First-principles data

IrCo2Cu2Al5 [C2/m], (010) surface, 8.0 Å film
functional: HSE06
remark: doubtful: it includes the strain energy of another functional's geometry
surface energy σ: 1.8 J m⁻²

Pd<sub>3</sub>In (0001) [P6<sub>3</sub>/mmc], slab thickness = 15.9 Å
functional: MS-PBEl
computed E<sub>g</sub>: 0.0 eV

NbMoCo<sub>8</sub>Al<sub>2</sub> [P3m1], neutral Al vacancy (VAl) (next to 3 Al, 12 Co and 1 Nb), supercell of 36 atoms
functional: r2SCAN+rVV10
remark: doubtful
net spin magnetic moment per cell: 40.53 μB

Ba<sub>2</sub>MnTe<sub>3</sub> [Pnma], Br on the Te site (BrTe) (site 3 of 3), 1-in-24 replacement
functional: r2SCAN
remark: not the ground state
computed maximum bandgap in the neighbourhood of the Fermi energy: 1.344 eV
computed E<sub>LUMO</sub> − E<sub>HOMO</sub>: 0.000 eV

TaFe4Al3 [P4/mmm], (110) surface, 6.2 Å film
functional: HSE06
electron work function: 4.7 eV

Ti3Nb2C2N3 [I4/mmm], (110) surface, 8.6 Å film
functional: PBEsol
electron work function: 3.2 eV

Cs<sub>2</sub>PbZn<sub>2</sub>S<sub>4</sub> (0 1 0) [C2/m], slab thickness = 8.1 Å
functional: r2SCAN+SOC
remark: doubtful: it includes the strain energy of another functional's geometry
surface energy σ: 0.3 J m⁻²

Zr<sub>3</sub>TiSeTe<sub>7</sub> [P3m1], Bi on the Te site (BiTe) (site 6 of 7), 1-in-21 replacement
functional: r2SCAN+D3(BJ)
substitutional energy: 1.7 eV